Calculated properties

GaAs (gallium arsenide), arsenic-on-gallium antisite defect, energetically preferred configuration in each charge state by r²SCAN -> relaxation volume at charge +2, Fermi level at the top of the valence band 7.6 Å3, relaxation volume (charge state +2, electron reservoir at the CBM) 43.1 Å3, sensitivity of the defect formation energy to biaxial tensile strain in the (001) plane, charge state +2, electron chemical potential at the VBM -40 meV/%, dE^f/dε under [110] uniaxial tension, charge state +2, EF = EV -19 meV/%